Computed values

| formula | symmetry | experimental value | theory | result |
|---|---|---|---|---|
| TaNbB2 | Amm2 | - | r2SCAN | interband part of Im ε(ω) at a photon energy of 0.5 eV 36; interband part of Im ε(ω) at a photon energy of 0.75 eV 37; interband part of Im ε(ω) at a photon energy of 1 eV 34; interband part of Im ε(ω) at a photon energy of 1.25 eV 32; interband part of Im ε(ω) at a photon energy of 1.5 eV 30; interband part of Im ε(ω) at a photon energy of 2 eV 21 |
| CrLi3H7 | Cm, monoclinic | - | HSE06 | calculated minimum direct band gap 3.99 eV |
| α-KGW | - | density 7.27 g/cm³ (single crystal) | r2SCAN | E_hull 0.0 meV per atom; cohesive energy (E_coh) 6.38 eV per atom; density 7.14 g/cm3; spin-orbit-corrected formation energy per atom -2.745 eV per atom |
| LaTa2Al4 | I4/mmm | - | r2SCAN | interband part of Im ε(ω) at a photon energy of 0.5 eV 44; interband part of Im ε(ω) at a photon energy of 0.75 eV 42; interband part of Im ε(ω) at a photon energy of 1 eV 33; interband part of Im ε(ω) at a photon energy of 1.25 eV 21; interband part of Im ε(ω) at a photon energy of 1.5 eV 23; interband part of Im ε(ω) at a photon energy of 2 eV 19 |
| VBiAgO5 | P-1, triclinic | - | r2SCAN | avg. spin mag. moment per Ag (own + induced) 0.79 μ_B |
| Sr2Pd4AgBi3 | P-4m2 | - | r2SCAN+rVV10 | bandgap calculated with spin–orbit coupling (SOC) 0.00 eV |
| PtTe | P42/mmc, tetragonal | - | r2SCAN+rVV10 | L* value 76; a* coordinate in CIELAB color space -2; CIE 1976 b* coordinate 0.00; chroma in the CIE L*a*b* colour space 2 |
| BaDy2PdO5 | P4/mbm | - | r2SCAN | density of states effective mass for electrons 8.7 m0; 300 K effective density of conduction-band states N_C 6.5e+20 per cm³; splitting between the lowest and second-lowest conduction bands 0.00 eV; valence-band hole effective mass 3.0 m0; hole DOS mass m_dh 5.4 m0; hole effective density of states (Nv) at 300 K 3.1e+20 per cm³ |